Simulation summary

crystal; system; functional; remark; result
the reaction CF2O* → CFO* + F* on Pt(111); -; RPBE//rev-vdW-DF2; the reactant is unbound in this method, so this means little; energy barrier for the surface reaction from the adsorbed initial state 0.92 eV
Rh(Me-amd)(CO)₂(ads) → Rh(CH₃NC(CH₃)NCH₂)(CO)₂(ads) + H(ads) on the Rh(111) surface precovered with 23.5 B atoms per nm²; 1.57 nm² cell, Me-amd: N,N'-dimethylacetamidinate; rev-vdW-DF2; "this method missed its lab check on clean surfaces' barriers; the surface itself rearranges; an adsorbed state may be short-lived; the layer has a lower arrangement that the search missed; the search may have missed a lower arrangement of the layer"; energy barrier for the surface reaction from the adsorbed initial state 0.40 eV
reaction Al(N(CH3)2)I* → AlI* + N(CH3)2* on Al/Cu-terminated θ-CuAl2(101); -; RPBE//rev-vdW-DF2; -; energy barrier for the surface reaction from the adsorbed initial state 0.51 eV
Ru(acac)2(CO)₂* ⟶ Ru(acac)2(CO)* + CO* over Ru(101̄5) at a precoverage of 5.9 Si nm⁻²; 1.69 nm² cell, acac: acetylacetonate; rev-vdW-DF2; this method missed its lab check on clean surfaces' barriers; "energy barrier for the surface reaction from the adsorbed initial state 0.01 eV; E_a,app (from the gas-phase reactant) -1.86 eV"
CH₂(ads) → CH(ads) + H(ads) on Al/Cu-terminated η2-CuAl(001) in the b < c < a axis setting; -; RPBE//rev-vdW-DF2; -; energy barrier for the surface reaction from the adsorbed initial state 1.73 eV
the reaction Al(CH3)Cl* → Al(CH3)* + Cl* on Al-terminated NiAl(100); -; r2SCAN+rVV10//rev-vdW-DF2; the same calculation in rev-vdW-DF2 missed its lab check; energy barrier for the surface reaction from the adsorbed initial state 0.16 eV
elementary step SiH₃N(CH₃)₂* → SiH₂N(CH₃)₂* + H* on the Si termination of C54-TiSi₂(111) at 8.8 nm⁻² Si precoverage; 1.36 nm² cell; rev-vdW-DF2; this method missed its lab check on clean surfaces' barriers; "energy barrier for the surface reaction from the adsorbed initial state 0.67 eV; reverse activation barrier from the separately adsorbed products 0.91 eV; E_a,app (from the gas-phase reactant) -0.21 eV"
dissociation of adsorbed IrH(CO)₄ to adsorbed IrH(CO)₃ and CO on the Ir(111) surface with NH preadsorbed at a coverage of 5.8 nm⁻²; 1.03 nm² cell; r2SCAN+rVV10//rev-vdW-DF2; "the same calculation in rev-vdW-DF2 missed its lab check on clean surfaces' barriers; the layer rearranges into a higher form than its reference, and a lower one may exist; an adsorbed state may be short-lived; an earlier saddle may be higher"; energy barrier for the surface reaction from the adsorbed initial state 0.21 eV
the reaction HfCp2Cl* → HfCp2* + Cl* on Hf/N-terminated HfN(100); -; RPBE//rev-vdW-DF2; -; energy barrier for the surface reaction from the adsorbed initial state 0.49 eV
bond scission of adsorbed SiBrCH₃ that gives CH₃* and SiBr* on the Si-terminated (110) surface of Mo₅Si₃; -; optB88-vdW//rev-vdW-DF2; the same calculation in rev-vdW-DF2 missed its lab check; energy barrier for the surface reaction from the adsorbed initial state 1.65 eV
surface reaction CH₃CHO_ads → CH₃CO_ads + H_ads on RuAl(110), Al/Ru termination; -; RPBE//rev-vdW-DF2; -; "energy barrier for the surface reaction from the adsorbed initial state 0.01 eV; E_a,app (from the gas-phase reactant) -0.53 eV"
surface reaction Si₂Cl₆* → SiCl₂SiCl₃* + Cl* on silicon-terminated tetragonal MoSi₂(112) precovered with 3.2 N(CH₃)₂/nm²; 1.24 nm² cell; RPBE//rev-vdW-DF2; "the barrier may be too low, as DFT didn't follow the whole path; the reactant is unbound in this method, so this means little"; energy barrier for the surface reaction from the adsorbed initial state 1.02 eV